DFT results

PBE0-D3(BJ)/SMD//B3LYP-D4 with 12 explicit outer waters gives the aqueous half-reaction [VO2Cl2(OH)]²⁻ + H⁺ + e⁻ ⇌ [VOCl2(OH)2]²⁻ (remark: the method's mean absolute error on like measurements is 0.19 V) an E° vs SHE of 0.97 V.